The (110) face of Nowotny–Juza ZnLiAs (4.2 Å film) was studied in HSE06, where its VBM depth below vacuum equals 4.54 eV.